First-principles data

Pt2PdSi (Cmcm) / r²SCAN / formation enthalpy -0.58 eV/atom